Simulation summary

Formula & Space group & Case & Method & Remark & Result & observed \\
\hline
Sc2GaAlO6 & P21/c & - & r2SCAN meta-GGA & - & magnetic moment 0.00 μ_B/atom & - \\
Ra2PO2N2H & P2_12_12_1, No. 19 & - & r2SCAN+D4 & - & mass per unit volume 7.20 g cm⁻³; decomposition energy (negative if stable) 23 meV/atom & - \\
ErCuOS & R-3m, No. 166 & - & DD-r2SCANH & 4f levels left out & Eg^dir − Eg (DD-r2SCANH) 0.06 eV & - \\
La3NiBi & Pnma, No. 62 & - & r2SCAN meta-GGA & - & E_f -0.61 eV/atom & - \\
MgCu6Ga6 & Immm, No. 71 & - & r2SCAN meta-GGA & - & E_f -0.13 eV/atom & - \\
Rh5InAs2 & Pbam, No. 55 & - & r2SCAN+rVV10 & - & theoretical band gap 0.00 eV & - \\
Nd2Si2O7 & P-1, No. 2 & - & HSE06 hybrid DFT & without LO-TO splitting & highest-frequency Γ mode without LO–TO splitting 1050 cm⁻¹ & - \\
HfPd & Cmcm, No. 63 & - & r2SCAN meta-GGA & - & magnetic moment 0.00 μ_B/atom & - \\
MgZnO2 & R-3m, No. 166 & - & r2SCAN+rVV10 & - & bulk modulus B0 183 GPa & - \\
Bi2MnS4 & C2/m, No. 12 & - & r2SCAN+rVV10 & - & largest atomic magnetic moment 4.33 Bohr magnetons; magnetization 0.00 T; magnetic energy difference ΔE = E_other − EFM (lowest-energy other order) -16 meV per magnetic atom & - \\
Pr2Si2S7 & P2_1/c, No. 14 & - & r2SCAN meta-GGA & - & G-modulus 9 GPa; E 26 GPa & - \\
FePd12Pt3 & Im-3m, No. 229 & (111) facet & r2SCAN meta-GGA & - & E_vac − EF 5.22 eV & - \\
Al3BO6 & Pnma & - & HSE06 hybrid DFT & - & theoretical smallest direct band-gap energy Eg,dir 7.79 eV & - \\
La4IrCu2Si3HCl & P3m1, No. 156 & - & r2SCAN meta-GGA & - & average surface energy of the equilibrium crystal shape 0.72 J/m^2; area fraction of the dominant facet family in the Wulff shape 56 %; Wulff shape flatness 2.87; equilibrium crystal shape (ECS) elongation 1; sphericity of the Wulff shape 0.78; formation energy of a 5 nm nanoparticle -0.857 eV/atom & - \\
skutterudite NiP3 & - & temperature: 1200 & PET-MAD & - & difference between the highest and lowest coefficients of linear thermal expansion along the lattice axes over 300–1200 K, from molecular dynamics with a universal machine-learning interatomic potential 0.0 10⁻⁶/K & - \\
Ba4Mn4(P2NO6)(P2O7)3 & P1, No. 1 & - & r2SCAN+U & - & atomic volume 13.2 A^3/atom & - \\
MoHg7P12N & P6_3, No. 173 & - & HSE06 hybrid DFT & - & theoretical band gap 0.25 eV & - \\
Ga16BiAs15 & P3m1, No. 156 & - & r2SCANh & - & theoretical band gap 1.06 eV & - \\
tetragonal Mn2B & I4/mcm & - & r2SCAN meta-GGA & - & bulk modulus B0 219 GPa & - \\
TaWSe4 & P2/m & (001) surface & r2SCAN+D4 & - & E_vac − EF 4.85 eV & - \\
Sr4Bi2Se & I-42d, No. 122 & - & r2SCAN meta-GGA & - & bulk modulus B0 31 GPa & - \\
Rb2BaHfO4 & P2/c & - & r2SCAN+rVV10 & - & theoretical band gap 3.55 eV & - \\
Ca3IrIn5 & P-62m, No. 189 & - & r2SCAN meta-GGA & - & E_f -0.54 eV/atom & - \\
CaLu2ZrTe6 & C2/m, No. 12 & - & r2SCAN+rVV10 & - & theoretical smallest direct band-gap energy Eg,dir 1.07 eV & - \\
KNaTaNbO6 & P4_2mc, No. 105 & - & the study of doping limits (r2SCAN, against HSE06's band edges) & - & p-type doping limit above the VBM 1.17 eV; EC − EF at the n-type doping limit -0.66 eV & - \\
Y3Ge5 & P-62c & (10-10) surface & r2SCAN meta-GGA & - & E_vac − EF 3.84 eV & - \\
(As2H4)(H2S)6(As4S4)4 & P-1, No. 2 & - & DD-RSH-CAM with spin-orbit coupling & - & theoretical band gap 3.55 eV & - \\
Ga16Al15Ge2As31 & R3m, No. 160 & - & r2SCANh & - & theoretical band gap 0.41 eV & - \\
Ba3Ir2O7 & I4/mmm, No. 139 & - & r2SCAN meta-GGA & - & theoretical band gap 0.00 eV & - \\
W5Si3 & P4/nmm, No. 129 & dilute Cu impurity & r2SCAN meta-GGA & - & solution enthalpy ΔH_sol of copper 1.10 eV; copper solution energy E_sol at saturation 1.10 eV; V(cell with one Cu solute) − V(pristine cell) -0.3 Å^3; heat of solution at saturation minus that from the element 0.00 eV & - \\
Sc2CrO6 & I-42m, No. 121 & - & r2SCAN meta-GGA & - & mass per unit volume 3.81 g cm⁻³; decomposition energy (negative if stable) 45 meV/atom; cohesive energy of the solid 6.06 eV/atom & - \\
UOTe & P4/nmm, No. 129 & - & r2SCAN meta-GGA & - & mass per unit volume 10.19 g cm⁻³; decomposition energy (negative if stable) -20 meV/atom; cohesive energy of the solid 5.93 eV/atom; DOS at EF 0.23 per eV per atom & density = 10.55 g/cm³ (tetragonal) \\